When ZrIrCo4 in F-43m is calculated with HISS, the net magnetization is 1.2 Bohr magnetons per atom.

We ran PBEsol on Fe3CoSi4 in R3 and found that its net magnetization is 0.2 Bohr magnetons per atom.

When cobalt dichloride (CoCl2) in P-3m1 is calculated with M08-SO, the net magnetization is 1.0 Bohr magnetons per atom.

When Mo4Co3Pt3 in P3m1 (at the lattice parameters of Mo4Co3Ni3) is calculated with r2SCAN, the net magnetization is 0.5 Bohr magnetons per atom.

We ran LDA on V4O9 in Pnma (+1.5% strain applied along the [010] axis) and found that its net magnetization is 0.1 Bohr magnetons per atom.

We ran HSE03 on MnLi4Au in Cmmm (remark: not the ground state) and found that its net magnetization is 0.0 Bohr magnetons per atom.

When Mn3GaVSe8 in R3m (+1% (0001) biaxial strain, out-of-plane dimension fixed) is calculated with PBEsol (remark: doubtful), the net magnetization is 0.5 Bohr magnetons per atom.

When TiWMoCo in Imm2 (ε = +1% along [010], all other strain components zero) is calculated with r2SCAN, the net magnetization is 0.4 Bohr magnetons per atom.

When Mn3CrCoGe3 in P6_322 is calculated with PBEsol, the net magnetization is 1.3 Bohr magnetons per atom.

We ran PBEsol+SOC on MgFeIr2 in Fm-3m and found that its net magnetization is 1.0 Bohr magnetons per atom.

When SnZrVS6 in P3m1 is calculated with HSE06, the net magnetization is 0.1 Bohr magnetons per atom.

We ran SCAN+rVV10 on MnCoNi4 in Pmmm and found that its net magnetization is 1.3 Bohr magnetons per atom.

We ran r2SCAN on Cu4NiSi2S7 in C2 (at 1.5 GPa) and found that its net magnetization is 0.1 Bohr magnetons per atom.

When PuGa3 in Pm-3m is calculated with HSE03, the net magnetization is 0.0 Bohr magnetons per atom.

We ran AM05 on TiNiCo2 in P4/mmm and found that its net magnetization is 0.4 Bohr magnetons per atom.

We ran TM on V2MoO6 in P-31m and found that its net magnetization is 0.4 Bohr magnetons per atom.